{"compound": "triclinic Sn4Ge10SiC", "space_group": "P1, No. 1", "method": "r²SCAN", "ΔH_mix relative to Sn2Ge5Si (Cm) and Sn2Ge5C (Cm) [meV atom⁻¹]": 10.14}